Simulation summary

| Crystal | Symmetry | System | Theory | Remark | Result | observed |
|---|---|---|---|---|---|---|
| monoclinic Al4N2PAs | Pm | - | GGA-PBEsol | - | near-Fermi-level density of states (DOS, window half-width ≈ 0.2 eV) 0.091 states/eV per atom | - |
| D022 Ni3Ta | I4/mmm | -3.6% equibiaxial strain in (001), other strain components zero | BEEF-vdW | - | near-Fermi-level density of states (DOS, window half-width ≈ 0.2 eV) 0.353 states/eV per atom; ⟨vF⟩ 4.588 10⁵ m/s; strain energy per atom 55.34 meV/atom; average in-plane stress (σxx + σyy)/2 (tensile > 0) -21.25 GPa | - |
| LiZrSe2 | P-3m1 | - | TM | - | near-Fermi-level density of states (DOS, window half-width ≈ 0.2 eV) 0.394 states/eV per atom; ⟨vF⟩ 5.295 10⁵ m/s | - |
| rhombohedral Zr6AlC (zirconium aluminum carbide) | R-3 | lattice fixed to that of Zr6AlO | r2SCAN+D3(BJ) | - | near-Fermi-level density of states (DOS, window half-width ≈ 0.2 eV) 0.911 states/eV per atom | - |
| Ge2Si | P-62m | - | optB86b-vdW | - | near-Fermi-level density of states (DOS, window half-width ≈ 0.2 eV) 0.462 states/eV per atom | - |
| trigonal MoTa3Si2C2 | P3m1 | - | GGA-PBEsol | - | near-Fermi-level density of states (DOS, window half-width ≈ 0.2 eV) 0.341 states/eV per atom; arithmetic mean of the Voigt and Reuss shear moduli 119.0 GPa; modulus of elasticity (Hill average) 306.6 GPa; elastic tensor component C11 343.4 GPa; elastic tensor component C12 163.1 GPa; elastic tensor component C13 204.3 GPa | - |
| tetragonal Ti-Zn-In compound TiZnIn2 | P4/mmm | lattice fixed to that of ScZnIn2 | TPSS | - | near-Fermi-level density of states (DOS, window half-width ≈ 0.2 eV) 0.415 states/eV per atom | - |
| L10 FeNi | P4/mmm | uniaxial strain ∥ [100]: +3% | HSE | - | near-Fermi-level density of states (DOS, window half-width ≈ 0.2 eV) 0.269 states/eV per atom; spin polarization near the Fermi level -19.05 %; highest spin moment of any atom 3.436 μB; tension-positive uniaxial stress 6.406 GPa | unstrained Fe0.5Ni0.5 (alloy, Fm-3m): ordered moment = 2.54 μB (single crystal, for Fe, 300 K, disordered, neutron scattering) |
| hexagonal MgTi4SnC2 (magnesium titanium tin carbide) | P-6m2 | - | HSE | - | near-Fermi-level density of states (DOS, window half-width ≈ 0.2 eV) 0.305 states/eV per atom | - |
| rhombohedral Ca-Pt-Au compound Ca2Pt3Au | R-3m | - | v2-sregTM | - | near-Fermi-level density of states (DOS, window half-width ≈ 0.2 eV) 0.590 states/eV per atom | - |
| hexagonal Ru-Cu compound RuCu3 | P-6m2 | - | mBEEF | - | near-Fermi-level density of states (DOS, window half-width ≈ 0.2 eV) 0.679 states/eV per atom | - |
| tetragonal Fe2CoGe (iron cobalt germanide) | P4/mmm | (100)-plane biaxial strain: -1% | GGA-PBEsol | - | near-Fermi-level density of states (DOS, window half-width ≈ 0.2 eV) 0.894 states/eV per atom; ⟨vF⟩ 1.845 10⁵ m/s; spin polarization near the Fermi level -60.46 %; highest spin moment of any atom 2.295 μB; strain energy per atom 0.907 meV/atom; average in-plane stress (σxx + σyy)/2 (tensile > 0) -1.195 GPa | - |
| tetragonal LaNi2P2 (lanthanum nickel phosphide) | I4/mmm | at 6 GPa | vdW-DF2 | - | near-Fermi-level density of states (DOS, window half-width ≈ 0.2 eV) 0.447 states/eV per atom | - |
| tetragonal Co4Al3Si (cobalt aluminum silicide) | P4/mmm | - | GGA-PBEsol | - | near-Fermi-level density of states (DOS, window half-width ≈ 0.2 eV) 0.506 states/eV per atom; spin polarization near the Fermi level 21.67 %; arithmetic mean of the Voigt and Reuss shear moduli 107.7 GPa; modulus of elasticity (Hill average) 274.1 GPa; elastic tensor component C11 309.5 GPa; elastic tensor component C12 147.5 GPa | - |
| cubic Ti-Sn compound Ti3Sn | Pm-3m | (001)-plane biaxial strain: +0.8% | BEEF-vdW | - | near-Fermi-level density of states (DOS, window half-width ≈ 0.2 eV) 1.537 states/eV per atom; ⟨vF⟩ 1.900 10⁵ m/s; strain energy per atom 0.302 meV/atom; average in-plane stress (σxx + σyy)/2 (tensile > 0) 0.275 GPa | - |
| orthorhombic Ca-Bi compound CaBi2 | Cmcm | - | GGA-PBEsol | - | near-Fermi-level density of states (DOS, window half-width ≈ 0.2 eV) 0.375 states/eV per atom | - |
| TiSe3 | Cmcm | - | r2SCAN+D3(BJ) | - | near-Fermi-level density of states (DOS, window half-width ≈ 0.2 eV) 0.067 states/eV per atom | - |
| WNiIrRh | I-4m2 | - | LDA | - | near-Fermi-level density of states (DOS, window half-width ≈ 0.2 eV) 0.909 states/eV per atom; ⟨vF⟩ 3.304 10⁵ m/s | - |
| epsilon-SnCu3 | Pmmn | - | optB88-vdW | - | near-Fermi-level density of states (DOS, window half-width ≈ 0.2 eV) 0.263 states/eV per atom | - |
| BaSi2 | P6/mmm | -2% biaxial strain in the (11-20) plane | MS-B86bl | - | near-Fermi-level density of states (DOS, window half-width ≈ 0.2 eV) 0.543 states/eV per atom; ⟨vF⟩ 5.753 10⁵ m/s; strain energy per atom 5.705 meV/atom; average in-plane stress (σxx + σyy)/2 (tensile > 0) -2.085 GPa | - |
| rhombohedral RuTi3CN3 | R3m | lattice fixed to that of Ti3NbCN3 | HSE | - | near-Fermi-level density of states (DOS, window half-width ≈ 0.2 eV) 0.357 states/eV per atom | - |
| B2 HfCo | - | - | r2SCAN+SOC | not the ground state | near-Fermi-level density of states (DOS, window half-width ≈ 0.2 eV) 0.393 states/eV per atom; highest spin moment of any atom 1.428 μB; largest absolute orbital contribution to an atom's magnetic moment 0.063 μB | - |
| rhombohedral Rh-Cu compound Rh2Cu3 | R-3m | (0001)-plane biaxial strain: +1.5% | r²SCAN | - | near-Fermi-level density of states (DOS, window half-width ≈ 0.2 eV) 0.882 states/eV per atom; strain energy per atom 6.767 meV/atom; average in-plane stress (σxx + σyy)/2 (tensile > 0) 5.362 GPa | - |
| hexagonal HfCuGe (hafnium copper germanide) | P63mc | lattice fixed to that of HfCuSn | GGA-PBEsol | - | near-Fermi-level density of states (DOS, window half-width ≈ 0.2 eV) 0.375 states/eV per atom | - |
| orthorhombic Nb-Al compound NbAl | Cmcm | - | r2SCAN+SOC | - | near-Fermi-level density of states (DOS, window half-width ≈ 0.2 eV) 0.298 states/eV per atom; ⟨vF⟩ 4.933 10⁵ m/s | - |
| Ti4BN3 | Pm-3m | - | v2-sregTM | - | near-Fermi-level density of states (DOS, window half-width ≈ 0.2 eV) 0.357 states/eV per atom | - |
| cubic Sc-Zr-Ru-Co compound ScZrRuCo | F-43m | lattice fixed to that of ScZrRuIr | LDA | - | near-Fermi-level density of states (DOS, window half-width ≈ 0.2 eV) 0.526 states/eV per atom; highest spin moment of any atom 0.000 μB | - |
| tetragonal Ca3AlN3 (calcium aluminum nitride) | P4/mmm | uniaxial strain ∥ [001]: +2% | WC | - | near-Fermi-level density of states (DOS, window half-width ≈ 0.2 eV) 0.396 states/eV per atom; strain energy per atom 2.374 meV/atom; tension-positive uniaxial stress 2.260 GPa | - |
| orthorhombic Ta-Zr compound Ta2Zr3 | Fmmm | - | HSE | - | near-Fermi-level density of states (DOS, window half-width ≈ 0.2 eV) 1.240 states/eV per atom | - |
| tetragonal ZnCuAgGeTe4 | I-4 | - | r2SCAN+rVV10 | - | near-Fermi-level density of states (DOS, window half-width ≈ 0.2 eV) 0.066 states/eV per atom | - |
| orthorhombic SiGa | Amm2 | - | GGA-PBEsol | - | near-Fermi-level density of states (DOS, window half-width ≈ 0.2 eV) 0.416 states/eV per atom | - |
| tetragonal Nb-Ru-Al compound NbRu5Al4 | P4/mmm | - | r²SCAN | - | near-Fermi-level density of states (DOS, window half-width ≈ 0.2 eV) 0.581 states/eV per atom | - |